| formula | system | theory | remark | result |
|---|---|---|---|---|
| gaseous Cu(nacnac)(C2H4) | name: (N,N'-dimethyl-2,4-pentanediiminato)(ethylene)copper | G0W0@ωB97X-D3(BJ)//ωB97X-D3(BJ) | not checked against measurements | binding energy of occupied level 31 (counted from the highest, with levels of like energy grouped) 23.9 eV; binding energy of occupied level 32 (counted from the highest, with levels of like energy grouped) 24.5 eV; binding energy of occupied level 33 (counted from the highest, with levels of like energy grouped) 27.5 eV |
| gaseous Ni(OAc)2 | name: bis(acetato)nickel | G0W0@ωB97X-D3(BJ)//ωB97X-D3(BJ) | not checked against measurements; a ground state's spin is unsure | binding energy of occupied level 31 (counted from the highest, with levels of like energy grouped) 33.5 eV |